Ta$_{4}$Mo in R$\bar{3}$m, no. 166 / MS0 / calculated energy band gap: 0.00 eV
YbNiGa in Pnma, (001) surface, 14.7 Å film / r²SCAN / work function: 2.66 eV
Ti2Si2MoC5 in R3m, Ga substituting for Si (site 2 of 2), 1 in 8 / PBEsol / substitution energy E$_{sub}$: 1.28 eV
Ta$_{3}$W$_{2}$Mo(010) surface in Cmmm, no. 65, 20.3 Å thick layer / TASK / electronic DOS in a window of about ±0.2 eV centered on the Fermi energy: 0.723 states/eV per atom
Hf$_{4}$Nb$_{2}$TiC$_{7}$ in Imm2, no. 44, neutral missing C atom (v$_\text{C}$) (site 6 of 7), 28 atoms per supercell, pure elements as reference / SG4 (remark: doubtful: it includes the strain energy of another functional's geometry) / ΔE$_{f}$: 0.63 eV
CaAsP$_{2}$ in P$\bar{1}$, no. 2 / HSE06 / bulk modulus: 52 GPa
ordered PtGe$_{0.5}$Si$_{0.5}$ in Pmc2$_{1}$, no. 26 / PBEsol / Debye temperature from elastic constants: 304.7 K
MnFe$_{3}$Ni$_{2}$(001) surface in C2/m, no. 12, 10.4 Å thick layer / r²SCAN (remark: doubtful) / work function: 4.58 eV
SnB$_{2}$O$_{3}$F$_{2}$ in P31m, no. 157, Al-for-Sn substitution (Al$_\text{Sn}$), substitution level 1/8 / PBEsol / calculated E$_{LUMO}$ − E$_{HOMO}$: 1.729 eV
rhombohedral BiFeO$_{3}$ in R3c, no. 161, Zn-for-Bi substitution (Zn$_\text{Bi}$), substitution level 1/6 / r²SCAN / lattice parameter a: 5.483 Å / cell parameter along the c axis: 13.75 Å / average of the 6 shortest interatomic distances from the doping site: 2.211 Å / change in cell volume per atom: -4.204 %
Ti$_{5}$Ga$_{3}$ in C2/c, no. 15 / HSE06 / electronic DOS in a window of about ±0.4 eV centered on the Fermi energy: 0.428 states/eV per atom / electron spin polarization in an energy window around E$_{F}$: 10.05 % / largest local magnetic moment (spin contribution): 0.741 Bohr magnetons
BaMn$_{2}$Ge$_{2}$(100) surface in I4/mmm, no. 139, 8.1 Å thick layer / PBEsol / work function: 3.45 eV